Computed values

| compound | space group | functional | bulk modulus [GPa] |
|---|---|---|---|
| B3O2F5 | Cc, no. 9 | r²SCAN | 21 |